MgTiF6 in Fm-3m, no. 225, gap: HSE06 / the Bethe-Salpeter equation (on r2SCAN's bands, from HSE06's gap) / first bright exciton energy (based on the HSE06 gap) 4.38 eV
LuSeS in P4/nmm, no. 129 / r2SCAN / optical transmission window width above the lowest-energy plasmon 0.00 eV / spectral bandwidth of optical hyperbolicity 2.10 eV / chroma 49 / L* 79 / a* (+ red, − green) 0.00 / b* 49
NaIrS2 in P-3m1 / DD-r2SCANH with spin-orbit coupling / calculated E_gap 2.27 eV
LiSc2Ir in P4/mmm, no. 123 / r2SCAN / net magnetic moment μ 0.00 μ_B/atom
BeAl2S4 in I-4, no. 82 / r2SCAN+rVV10 / formation energy -1.25 eV per atom
KAsH2 in Imm2 / r2SCAN / mass density 2.22 g/cm³ / energy relative to the most stable decomposition products 3 meV atom⁻¹ / cohesive energy E_c 2.39 eV per atom
TiRu2Al2 in I4/mmm, no. 139 / r2SCAN / net magnetic moment μ 0.00 μ_B/atom
Sc2AlN in P63/mmc, no. 194 / phonons alone in PBEsol, at 300 K / electron mean free path at room temperature 4.9 nm
CaTeF6 in P1 / r2SCAN / calculated E_g (direct) 5.81 eV / calculated fundamental gap including spin–orbit effects 5.52 eV
TlCu2Se2 in I4/mmm, no. 139 / r2SCAN+rVV10 / V/N 20.7 Å³/atom
RbLiCu2Cl4 in I222, no. 23 / DD-r2SCANH with spin-orbit coupling / E_g^dir − E_g (DD-r2SCANH) 1.01 eV
BaYTe2 in P63/mmc, no. 194 / PBEsol / mass density 5.96 g/cm³ / DOS at E_F 0.49 per eV per atom
AuGa2Al3 in Cmcm, no. 63 / PBEsol / formation energy -0.17 eV per atom
Pr3Sc2Ga3O12 in Ia-3d, no. 230 / r2SCAN (remark: 4f moments left out) / net magnetic moment μ 0.00 μ_B/atom
dolomite-type MgSn(BO3)2 / r2SCAN / ion-clamped dielectric constant (r²SCAN) 3.17
LuZrSb in P4/nmm, no. 129 / phonons alone in PBEsol, at 300 K / electron mean free path at room temperature 3.8 nm
PdBr2 in P21/c, no. 14 / rev-vdW-DF2 / mass density 5.63 g/cm³; vs lab value: density 5.173 g/cm³ (monoclinic, 289 K)
NaTeOF5 in P1, no. 1 / r2SCAN / bulk modulus B 11 GPa
VTcO6 in P1, no. 1 / r2SCAN (remark: without LO-TO splitting) / highest phonon wavenumber at q = 0 (without LO–TO splitting) 1010 1/cm
Ca2Pd2Ag in Immm, no. 71 / r2SCAN / V/N 21.8 Å³/atom
KTaN2 in R-3m, no. 166 / r2SCAN+rVV10 / formation energy -1.08 eV per atom
K2CO3 in P21/c / r2SCAN / formation energy -1.91 eV per atom; vs lab value: formation enthalpy -1150.2 kJ/mol (powder, 298.15 K, solution calorimetry)
matlockite (PbClF) / rev-vdW-DF2 / formation energy -1.94 eV per atom; vs lab value: formation enthalpy -534.7 kJ/mol (298 K)
Ag2InRhF8 in P-1 / r2SCAN+rVV10 / V/N 13.5 Å³/atom